DFT results

When CH3NH2 adsorbed on Co(0001) is calculated with optB88-vdW//rev-vdW-DF2 (remark: the same calculation in rev-vdW-DF2 missed its lab check), the ΔE_ads (negative for stable adsorption) is -1.09 eV and the reaction energy to form it from the gases CH4, NH3 and H2 is -0.06 eV.
We ran scalar-relativistic PBE0 on an isolated pair of neutral Ne and Ca atoms (lowest electronic state found, relative to the separate atoms) (remark: not checked against measurements) and found that its interaction energy at a separation of 2.6 Å is 0.237 eV, its interaction energy at a separation of 2.8 Å is 0.163 eV, its interaction energy at a separation of 3 Å is 0.109 eV, its interaction energy at a separation of 3.25 Å is 0.061 eV and its interaction energy at a separation of 3.5 Å is 0.031 eV.